Simulation summary

Compound	System	Functional	net magnetization [μB per atom]
Ni	(0001) film, about 10 Å thick	vdW-DF2	0.64